Computed values

| Compound | Space group | Case | Functional | Remark | Result |
|---|---|---|---|---|---|
| GeHf₅N₈ | Pm, monoclinic | - | LDA | doubtful | directionally averaged hole effective mass (harmonic mean) 1.974 m₀ |
| BaBi₆Sr | P4/mmm, tetragonal | - | PBE | - | volume 34 Å³/atom |
| MoTe₄W | - | ultrathin sheet, -0.8% biaxial strain in its plane | RPBE | - | directionally averaged hole effective mass (harmonic mean) 0.524 m₀ |
| Ni2CrVO6 | P21/m | - | PBE+U | - | largest on-site spin moment 2.890 Bohr magnetons |
| cubic tin monophosphide | - | +3% uniaxial strain along [001] | PET-MAD-S 1.6 (machine-learned potential) | - | softest optical mode frequency at q = 0 (negative if unstable) -131.5 cm^-1 |
| AsGa₂P | R3m, rhombohedral | on the lattice of In2PAs | PBEsol | - | softest optical mode frequency at q = 0 (negative if unstable) 74.87 cm^-1 |
| LaSVO6 | C2/c | - | r2SCAN | - | net magnetic moment μ 0.2 μB per atom |
| Cs2Zn3ZrF12 | R-3m | +2.4% biaxial strain in the (0001) plane | HSE06 | - | calculated minimum vertical band gap 6.036 eV |